DFT (PBE) gives the (100) face of AuCu2Sn (Ama2, no. 40) (8.9 Å thick layer) an average distance from each atom to its closest neighbor of 2.654 angstrom, a separation of the film's two opposite outermost atomic planes of 7.048 angstrom and a minimum interatomic distance of 2.558 angstrom.

DFT (PBE) gives a thin (001)-oriented layer of SrLaI4 (thickness ≈ 9 Å, P substituted for the outermost I) an average distance from each atom to its closest neighbor of 3.077 angstrom, a geometric thickness (center to center of the outermost atoms) of 7.974 angstrom and a d_NN between a substituted site and the rest of the film of 2.539 angstrom.

DFT (LDA) predicts that the (11-20) face of NiSnSb2 (R3m, no. 160) (6.3 Å thick layer) has an average distance from each atom to its closest neighbor of 2.562 angstrom, a separation of the film's two opposite outermost atomic planes of 4.678 angstrom and a minimum interatomic distance of 2.382 angstrom.

DFT (PBEsol) predicts that the (001) face of scheelite-type HfGeO4 (5.2 Å thick layer) has an average distance from each atom to its closest neighbor of 1.831 angstrom, a separation of the film's two opposite outermost atomic planes of 4.338 angstrom and a minimum interatomic distance of 1.785 angstrom.

DFT (PBE) gives the (11-20) face of MgCd2Te3 (P3m1, no. 156) (9.3 Å thick layer) an average distance from each atom to its closest neighbor of 2.795 angstrom, a separation of the film's two opposite outermost atomic planes of 7.512 angstrom and a minimum interatomic distance of 2.762 angstrom.

DFT (PBEsol) predicts that the (110) surface of Ta2VC3 (I4/mmm) (4.4 Å film) has an average distance from each atom to its closest neighbor of 2.081 angstrom, a separation of the film's two opposite outermost atomic planes of 2.213 angstrom and a minimum interatomic distance of 2.010 angstrom.

DFT (r2SCAN) predicts that the (11-20) surface of MgBe2As2 (P-3m1) (7.5 Å film) has an average distance from each atom to its closest neighbor of 2.318 angstrom, a separation of the film's two opposite outermost atomic planes of 5.997 angstrom and a minimum interatomic distance of 2.202 angstrom.

DFT (PBE) gives the (100) surface of SnSb (P4/mmm) (9.3 Å film) an average distance from each atom to its closest neighbor of 3.036 angstrom, a separation of the film's two opposite outermost atomic planes of 6.099 angstrom and a minimum interatomic distance of 3.023 angstrom.

DFT (PBEsol) predicts that the (100) face of NaAgO2 (C2/m, no. 12) (5.6 Å thick layer) has an average distance from each atom to its closest neighbor of 2.086 angstrom, a separation of the film's two opposite outermost atomic planes of 3.345 angstrom and a minimum interatomic distance of 1.996 angstrom.

DFT (PBE) gives the (100) surface of CoWP (Pnma) (11.6 Å film) an average distance from each atom to its closest neighbor of 2.272 angstrom, a separation of the film's two opposite outermost atomic planes of 11.36 angstrom and a minimum interatomic distance of 2.170 angstrom.

DFT (PBEsol) gives the (110) surface of InAlN2 (I-42d) (10.0 Å film) an average distance from each atom to its closest neighbor of 1.921 angstrom, a separation of the film's two opposite outermost atomic planes of 8.644 angstrom and a minimum interatomic distance of 1.799 angstrom.

PBE+D3(BJ) predicts that a nanosheet of ordered GaSe0.5S0.5 (P3m1, no. 156) (2 layers thick) has an average distance from each atom to its closest neighbor of 2.409 angstrom, a geometric thickness (center to center of the outermost atoms) of 12.56 angstrom and a mean spacing of neighbouring layers of 7.837 angstrom.

DFT (PBEsol) predicts that the (11-20) face of MgScGaO4 (R3m, no. 160) (4.9 Å thick layer) has an average distance from each atom to its closest neighbor of 1.930 angstrom, a separation of the film's two opposite outermost atomic planes of 3.521 angstrom and a minimum interatomic distance of 1.858 angstrom.

DFT (PBEsol) predicts that the (100) face of ordered W0.5Mo0.5Ni2 (C2/m, no. 12) (3.8 Å thick layer) has an average distance from each atom to its closest neighbor of 2.553 angstrom, a separation of the film's two opposite outermost atomic planes of 2.556 angstrom and a minimum interatomic distance of 2.547 angstrom.

DFT (PBEsol) gives the (001) face of rocksalt InN (Fm-3m, no. 225) (18.6 Å thick layer) an average distance from each atom to its closest neighbor of 2.315 angstrom, a separation of the film's two opposite outermost atomic planes of 16.25 angstrom and a minimum interatomic distance of 2.302 angstrom.

DFT (LDA) predicts that the (100) face of Ge3Si2C (Imm2, no. 44) (9.1 Å thick layer) has an average distance from each atom to its closest neighbor of 2.037 angstrom, a separation of the film's two opposite outermost atomic planes of 8.143 angstrom and a minimum interatomic distance of 1.770 angstrom.

PBE+D3(BJ) predicts that a sheet of 3R-MoSSe (R3m) (2 layers) has an average distance from each atom to its closest neighbor of 2.446 angstrom, a geometric thickness (center to center of the outermost atoms) of 9.403 angstrom and a mean spacing of neighbouring layers of 6.160 angstrom.

DFT (PBEsol) predicts that the (010) face of CdAl2SnSb4 (Cm, no. 8) (4.5 Å thick layer) has an average distance from each atom to its closest neighbor of 2.668 angstrom, a separation of the film's two opposite outermost atomic planes of 3.214 angstrom and a minimum interatomic distance of 2.600 angstrom.

DFT (PBEsol) gives the (101) face of CsFe2As2 (I4/mmm, no. 139) (7.2 Å thick layer) an average distance from each atom to its closest neighbor of 2.551 angstrom, a separation of the film's two opposite outermost atomic planes of 6.139 angstrom and a minimum interatomic distance of 2.273 angstrom.

DFT (r2SCAN) predicts that a nanosheet of Al4InGaTe3Se3 has an average distance from each atom to its closest neighbor of 2.513 angstrom, a geometric thickness (center to center of the outermost atoms) of 5.273 angstrom, an a-axis length of 6.851 angstrom, a cell parameter along the b axis of 6.859 angstrom, a mean separation ⟨d⟩ between indium and its 4 closest neighbors of 2.745 angstrom and a mean separation ⟨d⟩ between aluminum and its 4 closest neighbors of 2.560 angstrom.

DFT (PBEsol) gives the (0001) face of rhombohedral Bi (R-3m, no. 166) (3.9 Å thick layer) an average distance from each atom to its closest neighbor of 3.073 angstrom, a separation of the film's two opposite outermost atomic planes of 1.619 angstrom and a minimum interatomic distance of 3.073 angstrom.

DFT (PBE) predicts that the (001) surface of rock-salt ZnO (Fm-3m) (10.8 Å film) has an average distance from each atom to its closest neighbor of 2.154 angstrom, a separation of the film's two opposite outermost atomic planes of 8.703 angstrom and a minimum interatomic distance of 2.138 angstrom.

DFT (PBEsol) predicts that the (001) face of MoFe2B4 (Immm, no. 71) (6.3 Å thick layer) has an average distance from each atom to its closest neighbor of 1.939 angstrom, a separation of the film's two opposite outermost atomic planes of 4.554 angstrom and a minimum interatomic distance of 1.794 angstrom.

DFT (PBE) gives a thin (0001)-oriented layer of Ag (thickness ≈ 7 Å, Cu substituted for the outermost Ag) an average distance from each atom to its closest neighbor of 2.710 angstrom, a geometric thickness (center to center of the outermost atoms) of 4.248 angstrom and a d_NN between a substituted site and the rest of the film of 2.710 angstrom.